Cs2SnCl4 [I4/mmm] by BSE on r2SCAN → Cl K-edge linear dichroism 0.25 Mb, redshift of the first chlorine K-edge peak from the conduction band onset by the Bethe-Salpeter equation 0.8 eV